Simulation summary

With r2SCAN+rVV10, we obtain for AgTl₃ICl₃ in R3m, rhombohedral a theoretical density of 6.82 g/cm3 and an energy of cohesion of 2.88 eV per atom.